Simulation summary

Formula	Space group	System	Method	Result
triclinic SbAsV2O8	P1	-	HSEsol	calculated direct gap E_g,dir 2.296 eV
hexagonal Ti-Mo-Co compound TiMoCo6	P-6m2	-2.4% equibiaxial strain in (0001)	EAM (force field)	mean atomic volume 12.0 A^3/atom